Relaxed structures from a DFT study of these cases:
- an N vacancy with added H and F near the interface of Al2O3 on GaN(0001)
- an N vacancy near the interface of Al2O3 on GaN(0001)

They can include metastable forms and reference structures, such as a clean host or a free molecule. Learned potentials proposed many of the starting structures, and made any amorphous part.

A periodic cell (Al52FGa75H5N74O79, charge +1), relaxed in r2SCAN:
286
Lattice="11.4785 0 0 -0.4415 11.47 0 -0.3313 -0.3754 23.6772" pbc="T T T"
N 7.867 5.495 0.037
N 0.794 10.088 0.035
N 8.748 2.458 0.112
N 2.529 4.003 0.078
N 10.959 4.784 0.128
N 6.969 8.553 0.145
N 6.548 0.176 0.226
N 0.342 1.687 0.189
N 4.754 6.263 0.168
N 1.69 7.062 0.249
N 3.911 9.367 0.188
N 10.049 7.831 0.288
N 9.159 10.888 0.282
Ga 5.167 1.482 0.668
Ga 2.163 2.193 0.699
Ga 7.362 3.736 0.672
Ga 4.318 4.465 0.742
Ga 2.548 10.63 0.733
Ga 8.309 0.734 0.849
Ga 10.482 3.007 0.769
Ga 1.231 5.243 0.797
Ga 9.582 6.003 0.799
Ga 6.565 6.75 0.762
Ga 3.489 7.574 0.81
Ga 0.347 8.357 0.825
Ga 5.681 9.831 0.813
Ga 10.969 11.338 0.793
Ga 8.69 9.083 0.88
N 5.2 1.443 2.661
N 2.124 2.203 2.672
N 10.518 2.974 2.724
N 7.412 3.731 2.675
N 4.322 4.485 2.703
N 1.243 5.265 2.741
N 6.555 6.79 2.722
N 2.551 10.631 2.697
N 10.966 11.379 2.738
N 8.306 0.696 2.778
N 9.629 6.017 2.751
N 3.456 7.567 2.75
N 0.368 8.334 2.763
N 8.74 9.094 2.805
N 5.673 9.861 2.75
Ga 3.447 0.941 3.334
Ga 5.657 3.215 3.325
Ga 2.565 3.976 3.347
Ga 4.789 6.267 3.326
Ga 3.89 9.373 3.338
Ga 6.526 0.19 3.358
Ga 0.368 1.699 3.357
Ga 8.743 2.487 3.367
Ga 10.956 4.751 3.379
Ga 7.859 5.5 3.354
Ga 1.689 7.047 3.375
Ga 10.072 7.804 3.379
Ga 6.975 8.571 3.395
Ga 0.81 10.118 3.387
Ga 9.195 10.886 3.395
N 6.545 0.191 5.311
N 3.444 0.941 5.301
N 0.369 1.694 5.324
N 8.765 2.473 5.329
N 5.667 3.225 5.291
N 2.564 3.982 5.312
N 10.964 4.751 5.341
N 7.881 5.516 5.312
N 4.805 6.276 5.276
N 1.695 7.047 5.332
N 10.084 7.808 5.335
N 6.994 8.591 5.343
N 3.899 9.386 5.286
N 0.806 10.112 5.337
N 9.21 10.881 5.351
Ga 5.209 1.449 5.938
Ga 7.429 3.739 5.944
Ga 4.339 4.5 5.907
Ga 6.564 6.795 5.933
Ga 3.499 7.582 5.852
Ga 5.666 9.879 5.939
Ga -0.064 -0.084 5.993
Ga 8.314 0.684 5.955
Ga 2.126 2.203 5.969
Ga 10.531 2.965 5.975
Ga 1.25 5.256 5.953
Ga 9.637 6.028 5.965
Ga 0.364 8.329 5.953
Ga 8.773 9.091 5.974
Ga 2.567 10.632 5.956
N 3.543 7.603 7.77
N 8.324 0.673 7.914
N 5.196 1.453 7.891
N 2.119 2.208 7.942
N 10.547 2.96 7.948
N 7.437 3.744 7.901
N 4.332 4.516 7.863
N 9.643 6.031 7.93
N 6.587 6.815 7.884
N 0.384 8.309 7.922
N 8.808 9.084 7.936
N 5.676 9.895 7.892
N 2.553 10.627 7.917
N -0.041 -0.103 7.963
N 1.251 5.269 7.95
Ga 4.811 6.306 8.441
Ga 1.79 7.079 8.357
Ga 6.54 0.213 8.544
Ga 8.759 2.456 8.532
Ga 5.655 3.237 8.491
Ga 2.594 3.987 8.534
Ga 7.01 8.62 8.501
Ga 3.908 9.374 8.489
Ga 3.445 0.931 8.57
Ga 0.372 1.67 8.624
Ga 10.935 4.758 8.57
Ga 7.875 5.529 8.551
Ga 10.116 7.79 8.604
Ga 0.821 10.064 8.614
Ga 9.219 10.88 8.576
H 2.283 7.272 9.878
N 5.632 3.26 10.42
N 4.814 6.315 10.38
N 6.996 8.67 10.441
N 3.884 9.409 10.446
N 6.503 0.263 10.497
N 3.412 0.918 10.53
N 8.736 2.452 10.473
N 2.609 3.991 10.521
N 7.833 5.533 10.521
N 9.23 10.886 10.529
N 0.357 1.639 10.634
N 10.86 4.739 10.563
N 10.1 7.756 10.585
N 0.825 9.978 10.604
Ga 7.391 3.72 11.047
Ga 3.635 7.639 11.042
Ga 4.399 4.566 11.072
Ga 1.152 4.99 11.139
Ga 6.546 6.871 11.071
Ga 8.752 9.124 11.112
Ga 5.662 9.948 11.063
Ga 8.288 0.673 11.18
Ga 5.16 1.526 11.165
Ga 2.145 2.175 11.227
Ga 10.45 2.897 11.161
Ga 2.559 10.612 11.215
Ga 9.527 6.022 11.312
Ga -0.508 11.285 11.301
Ga 0.15 8.421 11.537
F 1.489 6.873 11.596
H 8.322 0.608 12.712
O 6.585 7.39 12.832
O 4.767 1.951 12.928
O 7.284 3.375 12.867
O 4.741 4.791 12.913
O 1.017 4.872 12.94
O 3.887 7.526 12.851
O 9.053 8.968 12.939
O 5.327 10.005 12.873
O 1.815 2.363 13.06
O 10.341 2.944 13.095
O -0.246 10.628 13.07
O 2.545 10.825 13.093
O 9.03 6.131 13.158
O 0.106 7.859 13.34
Al 5.574 3.315 13.749
Al 8.13 7.673 13.695
Al 5.3 8.391 13.813
Al 8.664 2.896 13.909
Al 0.454 3.442 13.85
Al 3.998 6.089 13.903
Al 4.149 10.886 13.946
Al 0.782 6.315 13.96
Al 10.512 9.199 14.187
Al 1.105 11.146 14.316
Al 2.835 2.379 14.541
O 2.396 6.208 14.736
O 8.599 1.32 14.759
O -0.344 5.235 14.891
O 6.936 8.622 14.865
O 5.485 0.485 15.016
O 4.102 3.582 14.993
Al 9.309 5.732 14.957
O 5.057 6.865 15.043
O 4.239 9.416 14.97
O 0.344 0.816 15.104
O 9.569 7.642 15.143
O 2.996 0.723 15.233
O 6.631 2.976 15.218
O 8.941 4.01 15.198
O 0.66 9.674 15.281
O 9.39 10.256 15.25
Al 10.088 0.513 15.38
O 1.358 3.113 15.382
Al 6.978 1.171 15.606
O 7.492 5.936 15.657
Al 7.909 9.639 15.977
Al 6.464 7.31 16.137
Al 7.429 4.215 16.304
Al 4.459 0.837 16.52
Al 2.391 6.499 16.498
Al 0.597 1.962 16.646
O 7.203 11.098 16.572
Al 4.311 3.963 16.727
Al -0.197 5.084 16.683
Al 4.042 9.158 16.663
O 10.299 1.436 16.85
O 2.556 8.225 16.827
O 0.721 6.514 16.92
Al 0.945 9.101 16.918
O 9.683 5.836 16.987
Al 9.565 7.619 17.073
O 7.911 8.272 17.115
O 6.109 1.449 17.218
O 3.778 2.37 17.288
O 5.286 8.041 17.347
O 5.893 4.519 17.369
O 3.203 5.222 17.4
O -0.031 3.549 17.51
O 10.729 8.906 17.456
O 3.953 10.748 17.464
O 8.477 3.817 17.784
Al 9.537 2.46 18.038
Al 7.112 0.383 18.097
O 1.47 1.362 18.101
O 1.538 9.849 18.49
Al 9.035 5.356 18.717
O 8.47 1.192 18.767
Al 3.316 2.329 18.997
O 9.669 7.228 19.028
Al 5.052 7.673 19.069
Al 10.249 9.306 19.148
Al 1.512 -0.024 19.215
Al 5.877 4.637 19.201
O 2.126 3.671 19.344
O 5.88 10.797 19.259
O -0.648 11.017 19.338
Al 0.297 3.465 19.389
O 10.699 4.965 19.433
Al 2.908 5.322 19.375
O 4.63 6.004 19.418
O 3.728 8.808 19.428
O 8.658 10.129 19.352
Al 4.069 10.649 19.367
O 10.545 2.198 19.508
O 1.659 6.64 19.465
O 3.377 0.605 19.597
Al 9.842 0.501 19.685
O 4.811 3.262 19.674
O 7.514 5.208 19.712
Al 1.929 8.441 19.665
Al -0.209 6.666 19.822
O 6.484 8.093 19.933
Al 7.092 9.69 19.866
O 0.103 8.497 20.089
O 1.573 -0.28 21.145
O 6.731 2.083 21.347
O 0.528 3.624 21.309
O 3.034 5.135 21.302
O 3.965 10.621 21.324
O 9.312 0.628 21.417
O 3.399 2.287 21.545
O 5.796 4.768 21.536
O 2.03 8.647 21.481
Al 5.241 2.937 21.564
O 8.959 3.858 21.579
O 10.775 6.31 21.559
O 7.228 9.758 21.635
Al 3.157 0.458 21.679
Al 7.595 5.128 21.655
O 8.014 6.917 21.724
O 4.822 7.639 21.742
O 10.012 9.261 21.733
Al 0.467 9.593 21.768
Al 8.346 2.132 21.9
Al 2.228 3.642 21.867
Al 10.603 4.515 21.927
Al 6.625 8.066 21.883
Al 4.469 5.893 21.982
Al 3.659 9.002 22.01
Al 9.621 7.522 22.139
Al 8.752 10.476 22.142
H -0.011 1.291 22.845
H 6.256 -0.224 22.882
H 1.356 6.713 22.905
N 3.097 0.514 23.65
N 5.266 2.862 23.648

A periodic cell (Al52FGa75H5N74O79, charge +1), relaxed in r2SCAN:
286
Lattice="11.4785 0 0 -0.4415 11.47 0 -0.3313 -0.3754 23.6772" pbc="T T T"
N 7.848 5.489 0.034
N 0.785 10.08 0.039
N 8.726 2.449 0.109
N 2.516 3.998 0.068
N 10.941 4.776 0.118
N 6.527 0.163 0.231
N 0.325 1.677 0.18
N 4.739 6.258 0.168
N 6.952 8.548 0.151
N 3.895 9.356 0.188
N 1.673 7.054 0.25
N 10.033 7.828 0.295
N 9.144 10.884 0.284
Ga 5.149 1.475 0.664
Ga 2.147 2.185 0.684
Ga 7.343 3.73 0.669
Ga 4.303 4.458 0.738
Ga 2.536 10.618 0.74
Ga 8.287 0.723 0.848
Ga 10.463 2.996 0.756
Ga 1.214 5.232 0.788
Ga 9.562 5.996 0.792
Ga 6.546 6.743 0.768
Ga 3.47 7.564 0.813
Ga 0.331 8.348 0.829
Ga 5.658 9.819 0.825
Ga 10.955 11.328 0.793
Ga 8.671 9.079 0.883
N 5.174 1.43 2.659
N 2.1 2.183 2.657
N 10.488 2.953 2.708
N 7.384 3.719 2.671
N 4.301 4.478 2.702
N 1.214 5.248 2.736
N 9.594 6.006 2.742
N 6.519 6.778 2.731
N 2.53 10.608 2.707
N 10.941 11.36 2.737
N 8.274 0.678 2.777
N 3.426 7.55 2.754
N 0.341 8.318 2.767
N 8.709 9.081 2.808
N 5.637 9.842 2.765
Ga 3.422 0.922 3.33
Ga 0.342 1.683 3.343
Ga 5.63 3.202 3.322
Ga 2.544 3.954 3.328
Ga 4.753 6.259 3.345
Ga 6.495 0.173 3.362
Ga 8.712 2.471 3.359
Ga 10.918 4.732 3.355
Ga 7.826 5.487 3.354
Ga 1.661 7.03 3.377
Ga 10.042 7.791 3.376
Ga 6.945 8.557 3.405
Ga 3.858 9.345 3.365
Ga 0.785 10.101 3.392
Ga 9.167 10.872 3.394
N 6.503 0.164 5.316
N 3.414 0.912 5.296
N 0.334 1.672 5.307
N 8.719 2.449 5.319
N 5.632 3.208 5.289
N 2.543 3.946 5.284
N 10.904 4.722 5.307
N 7.833 5.503 5.313
N 4.749 6.273 5.307
N 1.649 7.017 5.337
N 10.045 7.791 5.333
N 3.855 9.337 5.325
N 0.773 10.088 5.342
N 9.172 10.861 5.348
N 6.955 8.571 5.354
Ga 5.174 1.432 5.938
Ga 7.394 3.722 5.944
Ga 4.305 4.482 5.908
Ga 1.2 5.199 5.892
Ga 3.425 7.547 5.924
Ga 8.274 0.662 5.953
Ga 2.093 2.173 5.951
Ga 10.488 2.936 5.953
Ga 9.595 6.01 5.953
Ga 6.518 6.779 5.95
Ga 0.322 8.307 5.955
Ga 8.734 9.074 5.978
Ga 5.624 9.854 5.955
Ga 2.533 10.61 5.967
Ga 10.936 11.367 5.984
N 1.179 5.156 7.836
N -0.083 -0.125 7.948
N 8.278 0.646 7.911
N 5.161 1.44 7.89
N 2.085 2.168 7.92
N 10.494 2.915 7.918
N 7.402 3.729 7.901
N 4.301 4.505 7.863
N 9.595 6.017 7.916
N 6.522 6.801 7.906
N 3.4 7.548 7.906
N 0.336 8.284 7.933
N 8.761 9.067 7.94
N 5.619 9.863 7.91
N 2.52 10.606 7.925
Ga 1.632 6.945 8.347
Ga 6.497 0.195 8.546
Ga 8.717 2.43 8.529
Ga 5.621 3.224 8.495
Ga 2.561 3.947 8.492
Ga 10.873 4.71 8.526
Ga 4.753 6.287 8.491
Ga 6.968 8.604 8.519
Ga 3.85 9.35 8.53
Ga 3.413 0.913 8.571
Ga 0.334 1.648 8.605
Ga 7.832 5.517 8.554
Ga 10.066 7.773 8.609
Ga 0.782 10.056 8.609
Ga 9.182 10.864 8.577
H 1.431 6.477 9.955
N 5.614 3.272 10.425
N 4.759 6.34 10.43
N 6.482 0.282 10.499
N 3.39 0.932 10.532
N 8.72 2.448 10.469
N 2.594 3.978 10.467
N 10.823 4.716 10.51
N 7.818 5.535 10.526
N 6.979 8.666 10.46
N 3.874 9.433 10.475
N 9.208 10.885 10.53
N 0.332 1.645 10.61
N 10.104 7.757 10.586
N 0.796 10.04 10.582
Ga 1.153 5.111 10.933
Ga 7.381 3.717 11.045
Ga 10.444 2.912 11.139
Ga 4.36 4.562 11.078
Ga 6.542 6.862 11.104
Ga 8.747 9.121 11.122
Ga 5.667 9.974 11.072
Ga 8.272 0.68 11.181
Ga 5.13 1.542 11.17
Ga 2.113 2.211 11.181
Ga 3.744 7.727 11.214
Ga 2.533 10.635 11.221
Ga -0.088 -0.157 11.297
Ga 9.538 6.011 11.302
Ga 0.17 8.474 11.505
F 1.888 7.522 11.6
H 8.312 0.61 12.713
O 1.044 5.092 12.765
O 4.74 1.982 12.94
O 7.31 3.362 12.865
O 4.801 4.804 12.903
O 6.648 7.386 12.865
O 9.076 8.989 12.947
O 5.375 10.026 12.887
O 1.836 2.508 13
O 4.047 7.557 12.975
O 10.388 3.02 13.069
O -0.226 10.666 13.077
O 2.57 10.813 13.101
O 9.075 6.128 13.158
O 0.11 7.884 13.297
Al 5.607 3.323 13.748
Al 8.193 7.671 13.71
Al 0.507 3.625 13.778
Al 8.72 2.917 13.89
Al 4.104 6.079 13.948
Al 0.849 6.404 13.936
Al 5.393 8.426 13.867
Al 4.181 10.902 13.953
Al 10.544 9.226 14.174
Al 1.142 11.135 14.338
Al 2.872 2.411 14.468
O 8.648 1.341 14.748
O 2.464 6.21 14.7
O -0.249 5.229 14.828
O 6.987 8.628 14.889
O 5.529 0.516 15.001
O 4.13 3.623 14.981
Al 9.368 5.734 14.954
O 4.32 9.451 15.001
O 5.11 6.835 15.146
O 9.605 7.647 15.135
O 0.416 0.8 15.153
O 3.045 0.755 15.194
O 6.658 2.996 15.22
O 8.975 4.026 15.185
O 1.391 3.152 15.311
O 0.695 9.632 15.265
O 9.435 10.285 15.259
Al 10.148 0.547 15.38
Al 7.023 1.193 15.597
O 7.56 5.96 15.7
Al 7.96 9.659 15.985
Al 6.521 7.325 16.188
Al 7.454 4.235 16.295
Al 2.489 6.542 16.449
Al 4.494 0.87 16.5
Al 0.657 2.03 16.62
Al -0.078 5.147 16.64
O 7.23 11.11 16.568
Al 4.33 3.983 16.718
Al 4.11 9.201 16.689
O 10.342 1.546 16.81
O 0.776 6.663 16.76
O 2.65 8.245 16.824
Al 0.967 8.986 16.889
O 9.786 5.833 16.957
Al 9.592 7.61 17.067
O 7.957 8.294 17.128
O 6.146 1.472 17.209
O 3.803 2.388 17.272
O 5.91 4.533 17.367
O 3.194 5.23 17.387
O 5.349 8.092 17.386
O 10.74 8.902 17.446
O 0.125 3.641 17.499
O 3.985 10.792 17.474
O 8.504 3.841 17.77
Al 9.514 2.458 18.033
Al 7.117 0.381 18.089
O 1.515 1.4 18.1
O 1.534 9.823 18.462
Al 9.061 5.359 18.71
O 8.487 1.18 18.753
Al 3.3 2.324 18.969
O 9.671 7.198 19.007
Al 5.061 7.686 19.088
Al 10.278 9.343 19.118
Al 1.539 -0.028 19.176
Al 5.88 4.639 19.201
O 5.902 10.8 19.266
O -0.631 11.051 19.29
Al 0.319 3.484 19.37
O 2.148 3.681 19.368
Al 2.908 5.335 19.369
O 4.629 6.013 19.405
O 1.638 6.647 19.424
O 3.733 8.822 19.435
O 8.683 10.133 19.371
Al 4.088 10.661 19.38
O 10.556 2.221 19.469
O 10.702 4.961 19.458
O 3.382 0.602 19.597
Al 9.863 0.519 19.686
O 4.81 3.26 19.665
O 7.524 5.205 19.705
Al 1.926 8.45 19.656
Al -0.222 6.673 19.838
O 6.495 8.096 19.95
Al 7.112 9.688 19.871
O 0.09 8.506 20.086
O 1.571 -0.294 21.128
O 6.723 2.075 21.335
O 0.525 3.618 21.303
O 3.024 5.154 21.299
O 3.966 10.622 21.331
O 9.325 0.639 21.413
O 3.397 2.283 21.547
Al 5.231 2.93 21.548
O 5.789 4.769 21.524
O 2.024 8.636 21.474
O 8.949 3.852 21.577
Al 7.588 5.129 21.648
O 10.77 6.317 21.569
O 7.233 9.762 21.642
Al 3.147 0.455 21.676
O 8.01 6.917 21.73
O 4.818 7.638 21.738
O 10.016 9.265 21.75
Al 2.226 3.644 21.85
Al 0.464 9.588 21.771
Al 8.334 2.132 21.901
Al 10.596 4.511 21.91
Al 6.622 8.069 21.891
Al 4.464 5.894 21.985
Al 3.651 8.998 22.009
Al 9.614 7.528 22.149
Al 8.756 10.482 22.143
H -0.03 1.277 22.836
H 6.233 -0.245 22.887
H 1.34 6.708 22.907
N 3.081 0.502 23.647
N 5.252 2.855 23.643

A periodic cell (Al52FGa75H5N74O79, charge +3), relaxed in r2SCAN:
286
Lattice="11.4785 0 0 -0.4415 11.47 0 -0.3313 -0.3754 23.6772" pbc="T T T"
N 7.855 5.491 0.042
N 8.732 2.454 0.119
N 2.519 3.999 0.077
N 10.95 4.777 0.15
N 0.79 10.083 0.055
N 6.533 0.167 0.238
N 0.33 1.682 0.197
N 4.747 6.26 0.18
N 6.959 8.552 0.158
N 3.901 9.357 0.207
N 1.679 7.054 0.268
N 10.042 7.828 0.304
N 9.151 10.89 0.291
Ga 5.154 1.478 0.669
Ga 2.152 2.188 0.696
Ga 7.347 3.732 0.675
Ga 4.308 4.457 0.743
Ga 2.542 10.623 0.749
Ga 10.467 2.996 0.776
Ga 1.225 5.234 0.808
Ga 9.566 5.999 0.805
Ga 6.554 6.747 0.773
Ga 3.477 7.565 0.826
Ga 0.339 8.349 0.841
Ga 5.668 9.825 0.83
Ga 10.959 11.333 0.802
Ga 8.291 0.727 0.853
Ga 8.678 9.084 0.885
N 5.178 1.432 2.668
N 2.104 2.189 2.676
N 10.493 2.958 2.731
N 7.389 3.719 2.681
N 4.302 4.476 2.714
N 6.527 6.778 2.738
N 2.534 10.614 2.717
N 10.944 11.366 2.749
N 8.28 0.682 2.785
N 1.223 5.251 2.762
N 9.602 6.004 2.76
N 3.43 7.551 2.775
N 0.348 8.317 2.787
N 8.714 9.084 2.813
N 5.644 9.847 2.77
Ga 3.427 0.927 3.334
Ga 5.635 3.202 3.325
Ga 2.548 3.957 3.344
Ga 4.763 6.254 3.341
Ga 6.5 0.177 3.361
Ga 0.346 1.687 3.353
Ga 8.715 2.473 3.366
Ga 10.928 4.735 3.371
Ga 7.831 5.485 3.356
Ga 1.666 7.031 3.39
Ga 10.041 7.792 3.374
Ga 6.948 8.559 3.401
Ga 3.867 9.354 3.357
Ga 0.789 10.108 3.388
Ga 9.169 10.876 3.393
N 6.508 0.167 5.321
N 3.417 0.916 5.308
N 0.337 1.677 5.325
N 8.726 2.451 5.335
N 5.635 3.205 5.3
N 2.54 3.953 5.321
N 10.924 4.727 5.342
N 7.84 5.496 5.32
N 4.762 6.262 5.311
N 10.038 7.789 5.339
N 3.864 9.349 5.324
N 0.775 10.098 5.346
N 1.655 7.021 5.386
N 6.953 8.572 5.356
N 9.171 10.865 5.354
Ga 5.18 1.429 5.937
Ga 7.396 3.718 5.946
Ga 4.313 4.475 5.914
Ga 1.208 5.199 5.924
Ga 6.53 6.778 5.939
Ga 3.462 7.558 5.886
Ga 0.305 8.327 5.924
Ga 8.273 0.664 5.955
Ga 2.096 2.172 5.959
Ga 10.49 2.939 5.963
Ga 9.596 6.005 5.951
Ga 8.727 9.078 5.964
Ga 5.632 9.862 5.952
Ga 2.537 10.614 5.957
Ga 10.932 11.372 5.977
N -0.089 -0.124 7.95
N 8.272 0.646 7.924
N 5.164 1.429 7.897
N 2.086 2.171 7.941
N 10.502 2.932 7.941
N 7.402 3.719 7.913
N 4.305 4.488 7.88
N 9.597 6.001 7.92
N 6.533 6.795 7.899
N 3.44 7.555 7.886
N 0.32 8.295 7.932
N 8.751 9.066 7.932
N 5.62 9.868 7.919
N 2.519 10.6 7.927
N 1.204 5.207 7.974
Ga 1.667 7.019 8.161
Ga 8.721 2.425 8.53
Ga 5.628 3.203 8.498
Ga 2.58 3.934 8.525
Ga 7.829 5.506 8.546
Ga 4.772 6.27 8.465
Ga 6.961 8.598 8.508
Ga 3.858 9.349 8.514
Ga 6.494 0.192 8.566
Ga 3.422 0.905 8.559
Ga 0.329 1.647 8.593
Ga 10.871 4.721 8.559
Ga 10.039 7.763 8.571
Ga 0.778 10.064 8.585
Ga 9.172 10.859 8.56
N 5.615 3.228 10.44
N 4.772 6.295 10.398
N 6.45 0.259 10.543
N 3.399 0.883 10.53
N 8.723 2.425 10.479
N 2.608 3.921 10.525
N 7.809 5.508 10.524
N 10.052 7.723 10.542
N 6.958 8.648 10.454
N 3.835 9.35 10.47
N 9.19 10.865 10.518
N 0.318 1.613 10.602
N 10.843 4.724 10.563
N 0.792 9.974 10.571
F 1.69 6.925 10.736
Ga 7.383 3.692 11.034
Ga 1.153 4.962 11.044
Ga 4.39 4.537 11.077
Ga 6.534 6.839 11.091
Ga 8.726 9.102 11.086
Ga 5.637 9.934 11.087
Ga 8.258 0.654 11.195
Ga 5.097 1.534 11.209
Ga 2.098 2.115 11.174
Ga 10.437 2.879 11.151
Ga 3.727 7.633 11.172
Ga 2.534 10.579 11.189
Ga 9.506 6.001 11.306
Ga -0.554 11.267 11.262
Ga 0.157 8.362 11.362
H 8.319 0.572 12.727
O 6.583 7.392 12.845
O 7.317 3.334 12.859
O 1.176 4.888 12.868
O 4.886 4.86 12.861
O 9.099 8.957 12.911
O 5.264 9.968 12.885
O 4.588 2.16 12.997
O 3.845 7.464 12.953
O 1.766 2.055 13.063
O 10.398 2.981 13.092
O 0.303 7.782 13.125
O -0.223 10.746 13.08
O 2.54 10.837 13.055
O 9.056 6.136 13.152
Al 5.664 3.42 13.746
Al 8.141 7.674 13.695
Al 8.721 2.913 13.904
Al 0.479 3.52 13.873
Al 0.876 6.297 13.931
Al 5.291 8.377 13.861
Al 1.588 0.223 13.973
Al 4.066 5.981 13.995
Al 4.117 10.882 13.991
Al 10.496 9.243 14.127
Al 3.074 2.465 14.359
H 1.407 9.073 14.68
O 8.66 1.347 14.759
O 2.435 6.19 14.771
O -0.241 5.221 14.867
O 6.959 8.65 14.854
O 5.561 0.499 14.956
O 4.157 3.851 14.96
Al 9.356 5.758 14.959
O 4.223 9.423 15.003
O 3.126 0.803 15.097
O 5.09 6.872 15.09
O 9.624 7.674 15.092
O 0.428 0.793 15.197
O 6.649 3.009 15.223
O 8.967 4.047 15.171
O 0.662 9.345 15.238
O 9.45 10.295 15.236
O 1.517 3.116 15.262
Al 10.152 0.558 15.42
Al 7.034 1.189 15.588
O 7.537 5.98 15.651
Al 7.954 9.667 15.95
Al 6.503 7.344 16.166
Al 7.453 4.257 16.298
Al 4.522 0.874 16.487
Al 2.477 6.529 16.507
Al 0.72 2.056 16.63
O 7.263 11.124 16.558
Al 4.346 4.027 16.74
Al -0.105 5.203 16.701
Al 4.095 9.205 16.714
O 10.373 1.604 16.806
O 0.748 6.742 16.836
O 2.653 8.23 16.824
O 9.748 5.869 16.927
Al 0.928 8.8 16.991
Al 9.562 7.64 17.087
O 7.932 8.303 17.09
O 6.16 1.463 17.189
O 3.824 2.408 17.218
O 5.927 4.568 17.377
O 3.191 5.233 17.424
O 5.337 8.082 17.374
O 10.692 8.951 17.441
O 0.225 3.677 17.461
O 3.989 10.806 17.463
O 8.518 3.864 17.758
Al 9.505 2.469 18.036
Al 7.134 0.381 18.086
O 1.567 1.396 18.09
O 1.52 9.778 18.463
O 8.499 1.189 18.748
Al 9.052 5.378 18.72
Al 3.296 2.315 18.931
O 9.663 7.212 18.994
Al 5.071 7.692 19.093
Al 10.282 9.37 19.141
Al 1.562 -0.044 19.17
Al 5.885 4.647 19.23
O 5.913 10.807 19.259
O -0.616 11.073 19.287
O 10.574 2.249 19.448
Al 0.337 3.512 19.366
O 2.162 3.674 19.379
O 10.733 4.995 19.367
Al 2.924 5.33 19.409
O 4.637 6.021 19.418
O 1.655 6.65 19.441
O 3.742 8.833 19.425
O 8.689 10.154 19.376
Al 4.107 10.669 19.398
O 3.395 0.599 19.587
O 4.807 3.26 19.646
Al 9.88 0.542 19.694
O 7.535 5.208 19.715
Al 1.943 8.446 19.694
Al -0.219 6.679 19.841
O 6.506 8.109 19.947
Al 7.121 9.702 19.884
O 0.09 8.5 20.089
O 1.588 -0.302 21.125
O 6.732 2.085 21.334
O 0.525 3.65 21.297
O 3.035 5.152 21.314
O 3.974 10.623 21.339
O 9.341 0.653 21.417
Al 5.233 2.927 21.549
O 5.795 4.768 21.516
O 2.032 8.636 21.497
O 3.406 2.282 21.559
O 8.964 3.858 21.583
O 10.753 6.301 21.556
Al 3.154 0.458 21.688
Al 7.598 5.132 21.661
O 8.013 6.923 21.736
O 4.825 7.644 21.743
O 7.241 9.772 21.651
O 10.025 9.271 21.752
Al 0.472 9.595 21.792
Al 8.34 2.139 21.911
Al 2.23 3.641 21.856
Al 6.629 8.077 21.897
Al 10.602 4.508 21.957
Al 4.475 5.898 21.997
Al 3.661 9.004 22.032
Al 8.766 10.493 22.149
Al 9.618 7.529 22.155
H 6.241 -0.24 22.893
H -0.03 1.284 22.853
H 1.351 6.705 22.925
N 5.258 2.858 23.65
N 3.084 0.504 23.658
